ωB97X-D3(BJ) run on gaseous TiCl2Br, name: bromodichlorotitanium finished: Hirshfeld charge on the Ti atom = 0.46 e, Hirshfeld charge on each Cl atom = -0.16 e, Hirshfeld charge on the Br atom = -0.14 e, Hirshfeld spin population on the Ti atom = 1.00, Hirshfeld spin population on each Cl atom = 0.00, Hirshfeld spin population on the Br atom = 0.00
ωB97X-D3(BJ) run on gaseous Ti(SiH3)4, name: tetrakis(silyl)titanium finished: Hirshfeld charge on the Ti atom = 0.28 e, Hirshfeld charge on each silyl ligand = -0.07 e
ωB97X-D3(BJ) run on gaseous TiF2(NH3)⁻, doublet, anion of: amminedifluorotitanium finished: Hirshfeld charge on the Ti atom = -0.05 e, Hirshfeld charge on each F atom = -0.36 e, Hirshfeld charge on the ammine ligand = -0.24 e, Hirshfeld spin population on the Ti atom = 1.48, Hirshfeld spin population on each F atom = 0.01, Hirshfeld spin population on the ammine ligand = -0.49
ωB97X-D3(BJ) run on gaseous TiCl3(NHMe)⁺, doublet, cation of: trichloro(methylamido)titanium (remark: the ion is at best metastable) finished: Hirshfeld charge on the Ti atom = 0.55 e, Hirshfeld charge on each Cl atom = -0.01 e, Hirshfeld charge on the methylamido ligand = 0.47 e, Hirshfeld spin population on the Ti atom = 0.01, Hirshfeld spin population on each Cl atom = 0.00, Hirshfeld spin population on the methylamido ligand = 0.93
ωB97X-D3(BJ) run on gaseous Ti(NH2)2, name: diamidotitanium finished: Hirshfeld charge on the Ti atom = 0.42 e, Hirshfeld charge on each amido ligand = -0.21 e, Hirshfeld spin population on the Ti atom = 1.96, Hirshfeld spin population on each amido ligand = 0.02
ωB97X-D3(BJ) run on gaseous Ti(SiH3)4⁻, doublet, anion of: tetrakis(silyl)titanium finished: Hirshfeld charge on the Ti atom = 0.16 e, Hirshfeld charge on each silyl ligand = -0.29 e, Hirshfeld spin population on the Ti atom = 0.97, Hirshfeld spin population on each silyl ligand = 0.01
ωB97X-D3(BJ) run on gaseous TiCl3(OAc)⁺, doublet, cation of: (acetato)trichlorotitanium finished: Hirshfeld charge on the Ti atom = 0.59 e, least positive Hirshfeld charge on one Cl atom = 0.03 e, most positive Hirshfeld charge on one Cl atom = 0.12 e, Hirshfeld charge on the acetato ligand = 0.14 e, Hirshfeld spin population on the Ti atom = -0.01, lowest Hirshfeld spin population on one Cl atom = 0.00
ωB97X-D3(BJ) run on gaseous TiEtCl2⁺, singlet, cation of: dichloro(ethyl)titanium finished: Hirshfeld charge on the Ti atom = 0.69 e, Hirshfeld charge on the ethyl ligand = 0.33 e, Hirshfeld charge on each Cl atom = -0.01 e
ωB97X-D3(BJ) run on gaseous TiMeF⁺, doublet, cation of: fluoro(methyl)titanium finished: Hirshfeld charge on the Ti atom = 1.15 e, Hirshfeld charge on the methyl ligand = 0.02 e, Hirshfeld charge on the F atom = -0.18 e, Hirshfeld spin population on the Ti atom = 1.02, Hirshfeld spin population on the methyl ligand = -0.02, Hirshfeld spin population on the F atom = 0.00
ωB97X-D3(BJ) run on gaseous TiCp(NH2)3, name: triamido(cyclopentadienyl)titanium finished: Hirshfeld charge on the Ti atom = 0.45 e, Hirshfeld charge on the cyclopentadienyl ligand = 0.02 e, Hirshfeld charge on each amido ligand = -0.16 e
ωB97X-D3(BJ) run on gaseous Ti(OiPr)⁻, triplet, anion of: isopropoxotitanium finished: Hirshfeld charge on the Ti atom = -0.55 e, Hirshfeld charge on the isopropoxo ligand = -0.45 e, Hirshfeld spin population on the Ti atom = 1.96, Hirshfeld spin population on the isopropoxo ligand = 0.04
ωB97X-D3(BJ) run on gaseous Ti(iPr)Cl3, name: trichloro(isopropyl)titanium finished: Hirshfeld charge on the Ti atom = 0.43 e, Hirshfeld charge on the isopropyl ligand = 0.02 e, Hirshfeld charge on each Cl atom = -0.15 e
ωB97X-D3(BJ) run on gaseous Ti(MeCp)F3⁻, doublet, anion of: trifluoro(methylcyclopentadienyl)titanium finished: Hirshfeld charge on the Ti atom = 0.39 e, Hirshfeld charge on the methylcyclopentadienyl ligand = -0.34 e, least positive Hirshfeld charge on one F atom = -0.38 e, most positive Hirshfeld charge on one F atom = -0.34 e, Hirshfeld spin population on the Ti atom = 0.87, Hirshfeld spin population on the methylcyclopentadienyl ligand = 0.05
ωB97X-D3(BJ) run on gaseous Ti(NMe2)(OH)2⁺, singlet, cation of: (dimethylamido)dihydroxotitanium finished: Hirshfeld charge on the Ti atom = 0.93 e, Hirshfeld charge on the dimethylamido ligand = 0.23 e, Hirshfeld charge on each hydroxo ligand = -0.08 e
ωB97X-D3(BJ) run on gaseous TiMeCl2⁺, singlet, cation of: dichloro(methyl)titanium finished: Hirshfeld charge on the Ti atom = 0.84 e, Hirshfeld charge on the methyl ligand = 0.11 e, Hirshfeld charge on each Cl atom = 0.03 e
ωB97X-D3(BJ) run on gaseous TiCl4(PH3)⁺, doublet, in loosely held pieces, cation of: tetrachloro(phosphine)titanium (remark: DFT may falsely share the charge between the ion's pieces) finished: Hirshfeld charge on the Ti atom = 0.46 e, least positive Hirshfeld charge on one Cl atom = -0.06 e, most positive Hirshfeld charge on one Cl atom = -0.01 e, Hirshfeld spin population on the Ti atom = 0.04, lowest Hirshfeld spin population on one Cl atom = 0.00, highest Hirshfeld spin population on one Cl atom = 0.22
ωB97X-D3(BJ) run on gaseous Ti(OMe)3(SMe)⁻, doublet, anion of: (methanethiolato)trimethoxotitanium finished: Hirshfeld charge on the Ti atom = 0.43 e, least positive Hirshfeld charge on one methoxo ligand = -0.38 e, most positive Hirshfeld charge on one methoxo ligand = -0.34 e, Hirshfeld charge on the methanethiolato ligand = -0.36 e, Hirshfeld spin population on the Ti atom = 0.88, lowest Hirshfeld spin population on one methoxo ligand = 0.01
ωB97X-D3(BJ) run on gaseous TiF4(PMe3)⁺, doublet, in loosely held pieces, cation of: tetrafluoro(trimethylphosphine)titanium finished: Hirshfeld charge on the Ti atom = 0.78 e, least positive Hirshfeld charge on one F atom = -0.26 e, most positive Hirshfeld charge on one F atom = -0.05 e, Hirshfeld spin population on the Ti atom = 0.98, lowest Hirshfeld spin population on one F atom = 0.00, highest Hirshfeld spin population on one F atom = 0.01
ωB97X-D3(BJ) run on gaseous TiCl4(NMe3)⁻, doublet, anion of: tetrachloro(trimethylamine)titanium finished: Hirshfeld charge on the Ti atom = 0.26 e, least positive Hirshfeld charge on one Cl atom = -0.36 e, most positive Hirshfeld charge on one Cl atom = -0.28 e, Hirshfeld charge on the trimethylamine ligand = -0.01 e, Hirshfeld spin population on the Ti atom = 0.90, lowest Hirshfeld spin population on one Cl atom = 0.00
ωB97X-D3(BJ) run on gaseous TiCl⁺, triplet, cation of: titanium monochloride finished: Hirshfeld charge on the Ti atom = 1.11 e, Hirshfeld charge on the Cl atom = -0.11 e, Hirshfeld spin population on the Ti atom = 1.96, Hirshfeld spin population on the Cl atom = 0.04
ωB97X-D3(BJ) run on gaseous TiMeF3, name: trifluoro(methyl)titanium finished: Hirshfeld charge on the Ti atom = 0.74 e, Hirshfeld charge on the methyl ligand = -0.06 e, Hirshfeld charge on each F atom = -0.23 e
ωB97X-D3(BJ) run on gaseous Ti(OH)4⁻, doublet, anion of: tetrahydroxotitanium finished: Hirshfeld charge on the Ti atom = 0.40 e, least positive Hirshfeld charge on one hydroxo ligand = -0.36 e, most positive Hirshfeld charge on one hydroxo ligand = -0.34 e, Hirshfeld spin population on the Ti atom = 0.90, lowest Hirshfeld spin population on one hydroxo ligand = 0.01, highest Hirshfeld spin population on one hydroxo ligand = 0.03
ωB97X-D3(BJ) run on gaseous TiCp2Cl⁺, singlet, cation of: chlorobis(cyclopentadienyl)titanium finished: Hirshfeld charge on the Ti atom = 0.46 e, Hirshfeld charge on each cyclopentadienyl ligand = 0.34 e, Hirshfeld charge on the Cl atom = -0.14 e